With DFT (PBEsol), we obtain for ScCoSn [Fmmm] an energy of formation of -0.34 eV per atom. With DFT (PBEsol), we obtain for epsilon-indium(III) sulfide(0001) (8.8 Å slab) a mean distance to the nearest neighbour of 2.572 Å, a distance between the film's outermost nuclei of 6.018 Å and a shortest distance between two atoms of 2.510 Å. Calculations on a nickel atom occupying a cobalt lattice site (NiCo) in CoAl$_7$ [P$\bar{6}$m2] (1 out of 4) with DFT (PBEsol) yield a lattice constant a of 2.821 Å, a lattice constant c of 17.57 Å, a mean distance from the doped site to its 6 nearest neighbours of 2.434 Å and a change in volume per atom of 0.194 %. Calculations on AlIn3AsSb3 [R3m] with DFT (PBEsol) (remark: doubtful: the gap is so narrow that the bands may be crossed or inverted) yield a calculated band gap of 0.10 eV.